Computed values

Cu (Fm-3m), ordered alloy with Pt on 1 of 16 Cu sites, neutral Cu15Pt cell of symmetry Im-3m / RPBE / mean lattice parameter ⟨a⟩ (host-cell basis) 3.698 Å